- orthorhombic ordered SiSe0.5S0.5 (space group Pmc21, no. 26): r²SCAN+D4 density ρ 3.36 g/cm^3, ΔE vs. competing phases 427 meV atom⁻¹